BiLi$_{6}$AgO$_{6}$ (R$\bar{3}$m, no. 166) | PBE0@PBE | calculated direct band gap 2.685 eV
3R-MoSSe (R3m), -3% biaxial strain in the (0001) plane, other dimensions held | LDA | calculated direct band gap 1.746 eV
Al3AsSb2 (P3m1), -1% biaxial strain in the (10-10) plane | GW (G0W0@PBE) | calculated direct band gap 1.093 eV
zinc-blende GaSb (F-43m), at 4 GPa | HSE06@PBE | calculated direct band gap 0.936 eV; vs measured: GaSb (zincblende, F-43m) at ambient pressure: band gap = 0.67 eV (300 K)
Cs$_{4}$H$_{4}$Se$_{3}$SO$_{16}$ (P1, no. 1) | PBEsol | calculated direct band gap 3.719 eV
NbCl$_{4}$ (C2/m, no. 12), at 1 GPa | HSE06@PBE | calculated direct band gap 1.926 eV
ordered K$_{0.5}$Li$_{0.5}$BiO$_{3}$ (R32, no. 155), on the lattice of KLiNb2O6 | PBEsol | calculated direct band gap 0.585 eV
Ge2SbAsTe5 (P3m1), +1.5% biaxial strain in the (0001) plane | LDA+SOC (remark: doubtful: the gap is so narrow that the bands may be crossed or inverted) | calculated direct band gap 0.029 eV